{"compound": "amorphous HfO2 with 6.7 OH per nm²", "system": "reaction Hf(NMe2)4 → HfC8H24N4(H)* (in which the surface's O-H bond parts, with what it took from the surface in brackets; Hf(NMe2)4 = tetrakis(dimethylamido)hafnium) at a full inhibitor layer of dichlorodimethylsilane (bound by SiMe2Cl2 + H* → SiC2H6Cl* + HCl; 3.3 per nm²), 1.19 nm² cell, gas at 10 Pa", "method": "transition-state theory on HSE06-D3(BJ)//r2SCAN+rVV10", "remark": "not checked against measurements; one patch of a glass that a learned potential made; the product can fall back, so it assumes a further step that takes 1 s; with estimated vibrations", "log10 of the net turnover frequency in s⁻¹ at 150 °C, neglecting competing reactions": -17.5, "log10 of the net turnover frequency in s⁻¹ at 250 °C, neglecting competing reactions": -18.1, "log10 of the net turnover frequency in s⁻¹ at 350 °C, neglecting competing reactions": -18.5}
{"compound": "clean Cu(111)", "system": "reaction [C2H5O]* + Hf(NMe2)4 → NMe2* + [C2H5O]Hf(NMe2)3 (Hf(NMe2)4 = tetrakis(dimethylamido)hafnium) at a full inhibitor layer of ethanol (bound by EtOH → C2H5O* + ½ H2; 4.7 per nm²), 10 Pa gas pressure, 1.48 nm² cell", "method": "transition-state theory on optB88-vdW//r2SCAN+rVV10", "remark": "not checked against measurements; from a constrained structure, not a true saddle; the separated products may be too high; the top may be a constrained point on the way into the layer; with estimated vibrations", "log10 of the net turnover frequency in s⁻¹ at 150 °C, neglecting competing reactions": -4.9, "log10 of the net turnover frequency in s⁻¹ at 250 °C, neglecting competing reactions": -5.0, "log10 of the net turnover frequency in s⁻¹ at 350 °C, neglecting competing reactions": -5.0}
{"compound": "clean Ru(0001)", "system": "reaction Hf(NMe2)4 → Hf(NMe2)3* + NMe2* (Hf(NMe2)4 = tetrakis(dimethylamido)hafnium) at a full inhibitor layer of butylsilane (bound by SiH3(nBu) → SiC4H10* + H2; 6.3 per nm²), less one molecule per cell,, 10 Pa gas pressure, 1.57 nm² cell", "method": "transition-state theory on rev-vdW-DF2//r2SCAN+rVV10", "remark": "not checked against measurements; a surface atom is drawn up, over an unknown barrier; from a constrained structure, not a true saddle; the final products' energy is unknown; the reference layer relaxed to a lower form; with estimated vibrations", "log10 of the net turnover frequency in s⁻¹ at 150 °C, neglecting competing reactions": -80.5, "log10 of the net turnover frequency in s⁻¹ at 250 °C, neglecting competing reactions": -66.4, "log10 of the net turnover frequency in s⁻¹ at 350 °C, neglecting competing reactions": -56.8}
{"compound": "amorphous InGaZnO4 with 6.9 OH per nm²", "system": "reaction MoOCl4 → MoOCl3* + Cl*, 1.16 nm² cell, gas at 10 Pa", "method": "transition-state theory on ωB97M-V//r2SCAN+rVV10", "remark": "r2SCAN+rVV10 missed its lab check on sticking probabilities; a higher saddle may lie on the way; includes a rearrangement of the surface; one patch of a glass that a learned potential made; other bonds change too; the adsorbed molecule has a nearly broken bond; the product can fall back, so it assumes a further step that takes 1 s; the product may have a lower form; the slab has a lower form", "log10 of the net turnover frequency in s⁻¹ at 150 °C, neglecting competing reactions": -3.9, "log10 of the net turnover frequency in s⁻¹ at 250 °C, neglecting competing reactions": -3.3, "log10 of the net turnover frequency in s⁻¹ at 350 °C, neglecting competing reactions": -2.8, "log10 of the net turnover frequency in s⁻¹ at 450 °C, neglecting competing reactions": -2.4}
{"compound": "low-cristobalite SiO2(101) carrying 4.9 surface-bound NH2 species per nm²", "system": "reaction N-H* + Hf(MeCp)2Me(OMe) → N-Hf(MeCp)2(OMe)* + CH4 (Hf(MeCp)2Me(OMe) = methoxo(methyl)bis(methylcyclopentadienyl)hafnium), 10 Pa gas pressure, 1.63 nm² cell", "method": "transition-state theory on HSE06-D3(BJ)//r2SCAN+rVV10", "remark": "r2SCAN+rVV10 missed its lab check on sticking probabilities; the slab has a lower form; the surface is metastable, as it has a lower form; with estimated vibrations", "log10 of the net turnover frequency in s⁻¹ at 150 °C, neglecting competing reactions": -8.9, "log10 of the net turnover frequency in s⁻¹ at 250 °C, neglecting competing reactions": -8.1, "log10 of the net turnover frequency in s⁻¹ at 350 °C, neglecting competing reactions": -7.5, "log10 of the net turnover frequency in s⁻¹ at 450 °C, neglecting competing reactions": -7.0}
{"compound": "NH2/NH-terminated amorphous Si3N4 (4.3 NH2/nm², 4.3 NH/nm²)", "system": "reaction N-H* + NiCp2 → N-Ni(C5H5)* + CpH (NiCp2 = bis(cyclopentadienyl)nickel), 10 Pa gas pressure, 1.16 nm² cell", "method": "transition-state theory on rev-vdW-DF2//r2SCAN+rVV10", "remark": "this method missed its lab check on sticking probabilities; a lower path may exist; a spin crossing wasn't calculated; its edge-sharing tetrahedra may be unusually reactive; one patch of a glass that a learned potential made; the slab has a lower form", "log10 of the net turnover frequency in s⁻¹ at 150 °C, neglecting competing reactions": -8.1, "log10 of the net turnover frequency in s⁻¹ at 250 °C, neglecting competing reactions": -7.0, "log10 of the net turnover frequency in s⁻¹ at 350 °C, neglecting competing reactions": -6.2, "log10 of the net turnover frequency in s⁻¹ at 450 °C, neglecting competing reactions": -5.6}
{"compound": "bare W(110)", "system": "reaction SiH(NMe2)3 → Si(NMe2)3* + H* (SiH(NMe2)3 = tris(dimethylamino)silane) at a full inhibitor layer of aniline (bound by aniline → C6H6N* + ½ H2; 2.7 per nm²), 1.48 nm² cell, gas at 10 Pa", "method": "transition-state theory on optB88-vdW//r2SCAN+rVV10", "remark": "not checked against measurements; with estimated vibrations", "log10 of the net turnover frequency in s⁻¹ at 150 °C, neglecting competing reactions": -14.0, "log10 of the net turnover frequency in s⁻¹ at 250 °C, neglecting competing reactions": -12.1, "log10 of the net turnover frequency in s⁻¹ at 350 °C, neglecting competing reactions": -10.8}
{"compound": "(110)-oriented silicon terminated with one hydrogen per topmost surface atom", "system": "reaction Si-H* + MoO2Cl2 → Si-Cl* + MoHO2Cl, 10 Pa gas pressure, 1.25 nm² cell", "method": "transition-state theory on optB88-vdW//r2SCAN+rVV10", "remark": "r2SCAN+rVV10 missed its lab check on sticking probabilities", "log10 of the net turnover frequency in s⁻¹ at 150 °C, neglecting competing reactions": -11.4}